Calculations on aluminum replacing hafnium paired with a vacancy of oxygen at the 180-degree domain wall on (010) in polar orthorhombic (Pca21) Hf0.5Zr0.5O2 (wall: locally Pbca with tetragonal pattern reversed and polar layers in register, cation order: alternating planes along c, charge: +1, defect positions: (0, 0, 0) and (-0.25, -0.25, 0.25) in nonpolar parent cell, site: O (CN 3), wall area per complex: 53 Å², wall motion: O crosses cation plane) with PBEsol on r2SCAN+rVV10 geometries (remark: not checked against measurements; uncorrected for its images' field, which can attract the wall) yield an energy barrier for the DW to step through the point defect, easy direction of motion of 0.456 eV, an activation energy for the domain wall to step through the defect (harder direction) of 0.467 eV, an Ea for domain-wall motion past the defect (overall, easy direction) of 0.983 eV and a highest overall energy barrier for domain-wall motion past the defect in the harder direction of 1.018 eV. Calculations on P on O's site in α-Al2O3 [R-3c] (charge 0, spin 1/2, about C2 symmetry, nucleus: Al with 6 O at 1.86 to 1.97 Å, 4.71 Å from the atom with the most spin, mean of 2 alike) with r2SCAN on HSE06 geometries (remark: the isotropic part lacks core polarization) yield a ²⁷Al isotropic hyperfine coupling constant of 12.2 MHz and an axial part b of the aluminum-27 hyperfine interaction (A∥ = A_iso + 2b) of 1.37 MHz. Calculations on a Si DB backed by three C atoms near the interface of SiO2 with the polar faces of 4H-SiC, interface model 3 (at a depth of 0.7 Å in 4H-SiC, measured from interface 1 between its Si face (0001) and SiO2) with HISS (remark: one site in one model; shallow levels aren't counted) yield a thermodynamically stable charge state with EF at the 4H-SiC valence band maximum of 1 e and a stable charge state for EF at the 4H-SiC conduction band minimum of -1 e. Calculations on a free-standing (100) film of 4 cation layers cut from body-centred tetragonal (P42/mnm) ZnO (pristine surface, indexed using lattice parameters 5.5, 5.5 and 3.3 Å) with PBEsol on r2SCAN+rVV10 geometries (remark: not checked against measurements) yield a surface energy (mean of both faces) of 0.67 J/m², a total energy with respect to the bulk wurtzite structure (space group P63mc) of 249.7 meV per cation, an energy of the crystal that it was cut from relative to the bulk wurtzite (P63mc) phase of 61.9 meV per cation and a size of the vacuum-level shift from one face to the other of 0.01 eV. With r²SCAN, we obtain for an O atom (bonded to 1 Ga and 3 Zn; 3.07 Å from the defect) at an O vacancy holding two H (charge +2; as one H on metal and a hydroxyl; the missing O was bonded to 2 In and 2 Zn; nearest metals Zn at 1.9 Å, Zn at 2.0 Å, In at 2.3 Å, In at 2.7 Å and Ga at 3.5 Å) in low-density a-InGaZnO4 model with ρ = 5.24 g·cm⁻³ (remark: such values missed their lab check; a learned potential made the glass; the sign means little, as η is near 1) a nuclear quadrupole coupling constant C_Q of ¹⁷O of 2.97 MHz and an EFG asymmetry parameter η of 0.99. With HSE06, we obtain for Mg/Si co-substituted wurtzite AlN with cation-site fractions of 25% Mg and 25% Si (fully relaxed Al24Mg12Si12N48 supercell, one special quasi-random structure) (remark: the same calculation in r2SCAN+rVV10 missed its lab check) an εxx^∞ (x ⊥ c) of 4.16 and an ion-clamped dielectric constant parallel to c of 4.31. Calculations on an isolated O⁰–Co⁰ atom pair (most stable electronic state found, plus sign indicates excess positive charge on the Co side) with scalar-relativistic r2SCAN yield an electric dipole moment μ(r = 0.4 Å) of -0.67 D, an electric dipole moment μ(r = 0.45 Å) of 0.05 D, an electric dipole moment μ(r = 0.5 Å) of -0.55 D, an electric dipole moment μ(r = 0.6 Å) of -1.26 D, an electric dipole moment μ(r = 0.7 Å) of -1.65 D and an electric dipole moment μ(r = 0.8 Å) of -1.74 D. With r2SCAN+rVV10, we obtain for the reaction HCl(g) → HCl(surface, split or whole) on aminated m-HfO2(001) surface with 3.8 bridging NH2 and 3.8 bridging OH groups per nm², following uptake of 7.6 HCl molecules per nm² (in-plane supercell area: 1.05 nm2) (remark: not checked against measurements; a rebuilt layer, which a real surface needn't reach; the starting surface has a lower form) a mean energy of reaction for building up this coverage from zero of -1.43 eV and a mean energy change of the reaction on going from 5.7 nm⁻² to this coverage of -1.17 eV. Calculations on the CH3F adsorbate on Rh(211) with detailed balance with unit sticking on rev-vdW-DF2 (remark: this method missed its lab check on binding energies) yield a log10(kd/s⁻¹) for desorption at 200 °C of 11.2, a log10(kd/s⁻¹) for desorption at 300 °C of 11.6 and a log10(kd/s⁻¹) for desorption at 400 °C of 11.9. With PBE0-D3(BJ)//ωB97X-D3(BJ), we obtain for the EI fragmentation pathway ZrCl + e⁻ → Zr⁺ + Cl + 2e⁻ (gas phase) (remark: not checked against measurements; a ground state's spin is unsure; an atom's spin-orbit lowering may be too small) a 0 K thermochemical limit for the reaction of 11.33 eV. Calculations on an isolated Rh⁰–Ta⁰ atom pair (lowest-lying state found, measured from the free-atom dissociation limit) with scalar-relativistic CCSD(T) (remark: not checked against measurements; lacks spin-orbit coupling, which matters here) yield an E_int at R = 2 Å of -4.529 eV. Calculations on Rh_i in orthorhombic RhSi [Pnma] with RPBE + transition-state theory with r2SCAN vibrations (remark: the same calculation in r2SCAN missed its lab check on diffusion in compounds; a lower path may exist) yield a log10(D_defect,a / cm² s⁻¹) at 300 °C of -16.4.